{"formula": "CuS2C2O6F6", "sg": "P-1", "case": "2D sheet, 1 monolayer", "xc": "r²SCAN+D3(BJ)", "remark": "doubtful", "mean electron mass [electron masses]": 3.60}
{"formula": "Sn2GeSi3N8", "sg": "Cc", "xc": "r²SCAN+D3(BJ)", "mean electron mass [electron masses]": 0.38}
{"formula": "LuHOSe", "sg": "P2_1/m", "xc": "DFT (PBEsol)", "mean electron mass [electron masses]": 1.01}
{"formula": "K2CdSnS4", "sg": "I-42m", "xc": "TASK", "remark": "doubtful", "mean electron mass [electron masses]": 0.81}
{"formula": "Mg2CdHgTeSe3", "sg": "P1", "xc": "r2SCAN meta-GGA", "mean electron mass [electron masses]": 0.16}
{"formula": "Ga3BP4", "sg": "Pmm2", "xc": "r2SCAN meta-GGA", "mean electron mass [electron masses]": 0.39}
{"formula": "ZnAlNO", "sg": "Pca2_1", "xc": "DFT (PBEsol)", "mean electron mass [electron masses]": 0.28}
{"formula": "In8Te2Se3S3", "sg": "Cm", "xc": "r²SCAN+D3(BJ)", "mean electron mass [electron masses]": 0.14}